According to DFT-PBEsol, a (11$\bar{2}$0)-oriented surface of Al$_{2}$AsSb (space group P3m1) (8.4 Å thick) has a calculated E$_{gap}$ of 1.3 eV. According to DFT-PBE, the (0001) surface of Te (space group P3121) (6.0 Å film) has a calculated E$_{gap}$ of 0.3 eV. Experiment gives bulk Te (P3121) a band gap of 0.33 eV (0 K). According to HSE06@PBE, cubic perovskite strontium stannate has a calculated E$_{gap}$ of 2.7 eV. In the lab, SrSnO3 (perovskite, Pnma) shows an optical gap of 4.06 eV. According to DFT-PBE, YH$_{3}$O$_{3}$ (space group P6$_{3}$/m) has a calculated E$_{gap}$ of 4.2 eV.